Simulation summary

- SrCu4As2 in R-3m, -3% biaxial strain in the (0001) plane, other dimensions held: r2SCAN DOS within ~0.2 eV of EF 0.248 states/eV per atom, average in-plane stress (σxx + σyy)/2 (tensile > 0) -8.450 GPa
- SnPdSb2 in R3m, #160, fixed NiSnSb2 cell: LDA DOS within ~0.2 eV of EF 0.467 states/eV per atom, average Fermi velocity 7.351 10⁵ m/s